Calculated properties

| Compound | Case | Method | Remark | Result |
|---|---|---|---|---|
| unsupported (100) nanosheet comprising 6 cationic layers of orthorhombic Pca21-Hf0.5Zr0.5O2 | polar c axis, layer-by-layer Hf/Zr ordering, 1 adsorbed NH3 per face per 26 Å² surface unit cell | r²SCAN+rVV10 | not checked against measurements | film-center polar displacement along the bulk polar direction divided by the bulk polar displacement 94 %; magnitude of the lateral cation–anion polar displacement at the film's mid-thickness 0.272 angstrom; mid-film polar displacement δz (cations relative to anions, z toward the positive face) 0.006 angstrom |
| a free-standing (100) film of 6 cation layers cut from polar orthorhombic (Pca21) ZrO2 | polar axis c, with 2 × (O replaced by NH) on each face per 26 Å² cell | r²SCAN+rVV10 | not checked against measurements | film-center polar displacement along the bulk polar direction divided by the bulk polar displacement 91 %; magnitude of the lateral cation–anion polar displacement at the film's mid-thickness 0.264 angstrom; magnitude of the out-of-plane cation–anion polar displacement at the film center 0.000 angstrom |